[rev-vdW-DF2] vanadium tribromide (VBr3) (R-3), two-dimensional crystal, 1 layer: mean distance to the nearest neighbour = 2.527 Å, height between the outermost atoms = 2.916 Å, lattice constant a = 6.470 Å